Computed values

* monoclinic CuBiS3 in #12, external pressure of 6 GPa: PBEsol calculated density 6.189 g/cc, mean NN distance 2.282 Å, shortest Bi–X distance (X any atom) 2.547 Å